{"compound": "HgPo", "space_group": "Pnnm", "method": "r²SCAN+rVV10", "magnetic moment [μ_B/atom]": 0.0}
{"compound": "tetragonal ThSiO4", "space_group": "I41/a", "method": "r2SCAN", "mass per unit volume [g/cm3]": 7.45, "energy relative to the most stable decomposition products [meV per atom]": 44, "atomization energy per atom [eV per atom]": 7.24, "experiment": "ThSiO4 (thorite, I41/amd): density = 6.669 g/cm³ (298 K)"}
{"compound": "tetragonal Tc3W", "space_group": "P42/mmc", "system": "(212) face", "method": "r2SCAN", "vacuum work function [eV]": 4.5}
{"compound": "trigonal AgTmTe2", "space_group": "P-3m1", "method": "full matrix elements in PBEsol, on HSE06's bands", "hole mobility calculated with full matrix elements [cm²/Vs]": 150}
{"compound": "orthorhombic TiPt2O6", "space_group": "Pnnm", "method": "Boltzmann equation in r²SCAN+U", "κ_C/(κ_P + κ_C) at T = 300 K (r2SCAN+U phonon BTE) [%]": 2.19, "κ_lat anisotropy ratio (max/min) at 300 K from BTE calculations using r2SCAN with a Hubbard U correction": 2.94, "κ_lat along the lowest-conductivity axis (T = 300 K, BTE, r²SCAN+U) [W/(m·K)]": 14.06, "average phonon linewidth-to-frequency ratio at 300 K from the Boltzmann transport equation with r2SCAN+U [%]": 1.64, "orientation-averaged phonon thermal conductivity at T = 300 K from r²SCAN+U Boltzmann transport calculations [W/(m·K)]": 24.28}
{"compound": "rhombohedral Zr2B2N", "space_group": "R-3m", "system": "spin-orbit: if heavy", "method": "phonons alone in r²SCAN, at 300 K", "resistivity due to electron-phonon scattering at 300 K [μΩ-cm]": 12.56, "electron λ_mfp (300 K, r2SCAN, any SOC correction applied) [nm]": 10.1}
{"compound": "In2S3", "space_group": "Cm", "method": "HSE06", "computed direct band gap [eV]": 2.43, "experiment": "In2S3 (β, I41/amd): smallest direct gap = 2.03 eV (300 K, optical)"}
{"compound": "rock-salt SnTe", "space_group": "Fm-3m", "system": "(111) surface", "method": "r²SCAN+rVV10", "surface energy γ [J/m^2]": 0.4}
{"compound": "monoclinic wolframite-type WCuO4", "method": "r²SCAN+U, with HSE06's ε∞", "wavenumber of the highest vibrational mode at the Brillouin zone center with TO–LO splitting [cm-1]": 952, "largest principal refractive index": 2.27}
{"compound": "Zr2MoC3", "space_group": "P63/mmc", "method": "r2SCAN", "formation energy [eV per atom]": -0.7}
{"compound": "orthorhombic ordered CsRb0.5K0.5HfMoN4", "space_group": "Pca21", "method": "HSE06", "formation energy [eV per atom]": -0.8}
{"compound": "MgGaAlO4", "space_group": "Imma", "system": "(110) surface", "method": "r2SCAN", "surface energy γ [J/m^2]": 1.7}
{"compound": "cubic Al6TiSc", "space_group": "Fm-3m", "method": "r2SCAN", "mass per unit volume [g/cm3]": 3.26, "energy relative to the most stable decomposition products [meV per atom]": 25, "atomization energy per atom [eV per atom]": 4.22, "density of states at the Fermi energy [per eV per atom]": 0.33}
{"compound": "magnesiochromite (Cr2MgO4)", "system": "temperature: 600", "method": "HSE06", "HSE06-BTE ratio of four-phonon to total scattering for heat-conducting modes at T = 600 K [%]": 6.7, "phonon mean free path at 50% cumulative lattice thermal conductivity at 600 K (BTE, HSE06) [nm]": 88.2}
{"compound": "monoclinic WGa4O6Se2", "space_group": "Pm", "method": "r²SCAN+rVV10", "mass per unit volume [g/cm3]": 7.07, "energy relative to the most stable decomposition products [meV per atom]": 72, "atomization energy per atom [eV per atom]": 5.03}
{"compound": "Sc3As2S", "space_group": "Immm", "system": "(130) surface", "method": "PBEsol", "surface energy γ [J/m^2]": 0.7}